Ba2Cd2(PO4)2(TeO3) (P21/c); HSE06; computed VBM–CBM gap 5.27 eV